First-principles data

K2(OH)Br (space group #11) was studied in DFT-r2SCAN, where its band gap pressure coefficient equals 136 meV/GPa, its theoretical band-gap deformation potential dE_g/d ln V equals -2.54 eV, its theoretical logarithmic volume derivative of the minimum direct bandgap equals -2.54 eV and its bulk modulus of elasticity equals 18.6 GPa.

Rb2Ca2AsP (space group #99) was studied in DFT-HSE06, where its theoretical smallest direct band-gap energy E_g,dir equals 2.41 eV and its theoretical electronic band gap E_g with SOC included equals 2.21 eV.

Within DFT-r2SCAN, Ag2Cd3P10 (space group #160) is found to have a m_n* parallel to the (001) plane of 0.29 m_0 and an electron effective mass along the c axis of 0.24 m_0.

Within DFT-r2SCAN, inverse spinel magnesium gallate (space group #74) is found to have a gallium 4s occupation number per atom of 0.5, a gallium 4s band centre (filled states only, valence band top at zero) of -5.38 eV, a gallium 4p occupation number per atom of 0.8, a gallium 4p band centre (filled states only, valence band top at zero) of -3.24 eV, an oxygen 2p occupation number per atom of 5.1 and an oxygen 2p band centre (filled states only, valence band top at zero) of -2.05 eV.

Within DFT-r2SCAN, YRhNpO6 (space group #163) is found to have a magnetic moment on the neptunium atom of 1.07 μ_B and a magnetic moment on the oxygen atom of -0.05 μ_B.

Within DFT-r2SCAN, Fe2Co5Ge (space group Pbam) is found to have a distance between the nearest iron and cobalt atoms of 2.39 Å, a distance between the nearest cobalt and germanium atoms of 2.42 Å and a distance between nearest cobalt atoms of 2.43 Å.

Ti4CoNi (space group #124) was studied in DFT-r2SCAN, where its magnitude of the Co quadrupole coupling constant equals 43.7 MHz, its highest Co NQR frequency equals 9.37 MHz and its principal EFG component V_zz at the Ni site equals 0.04 ×10²¹ V/m².

CuIn5S8 (space group #5) was studied in DFT-r2SCAN, where its E_above_hull equals 37 meV atom⁻¹, its cohesive energy per atom equals 3.52 eV atom⁻¹ and its density equals 4.26 g/cm^3. Experimentally, Cu0.5In2.5S4 (alloy, spinel, Fd-3m) has a density of 4.85 g/cm³ (X-ray density).

Within DFT-r2SCAN, Y3CoCu (space group #12) is found to have a ρλ figure of merit along the worst transport axis of 54.2 ×10⁻¹⁶ Ω m².

LiScW2O8 (space group C2/c) was studied in DFT-r2SCAN, where its average net Bader charge per Li atom equals 0.92 e, its average net Bader charge per Sc atom equals 2.18 e, its average net Bader charge per W atom equals 3.12 e and its average net Bader charge per O atom equals -1.17 e.

Within DFT-HSE06, Hf(HPO4)2·H2O (space group #14) is found to have a theoretical smallest direct band-gap energy E_g,dir of 7.73 eV, a theoretical electronic band gap E_g with SOC included of 7.63 eV and a theoretical direct gap E_g,dir with spin-orbit coupling included of 7.67 eV.

GdSbSe (space group P4/nmm) was studied in r2SCAN+rVV10, where its Bader volume averaged over Gd sites equals 17.7 Å3, its Bader volume averaged over Sb sites equals 28.4 Å3 and its Bader volume averaged over Se sites equals 30.3 Å3.

Within DFT-r2SCAN, PtRhO4 (space group #65) is found to have a ΔH_f of -0.78 eV atom⁻¹.

G-phase MnAl12 was studied in DFT-r2SCAN, where its Fermi-level density of states equals 0.29 per eV per atom.

Within DFT-r2SCAN, Ba2Ir2In (space group #71) is found to have a Bader volume averaged over Ba sites of 26.6 Å3, a Bader volume averaged over Ir sites of 28.5 Å3 and a Bader volume averaged over In sites of 24.9 Å3.

Within DFT-r2SCAN, SnB4O7 (space group Pmn21) is found to have a band gap pressure coefficient of 0.8 meV/GPa, a theoretical band-gap deformation potential dE_g/d ln V of -0.12 eV, a theoretical logarithmic volume derivative of the minimum direct bandgap of -1.32 eV and a bulk modulus of elasticity of 146 GPa.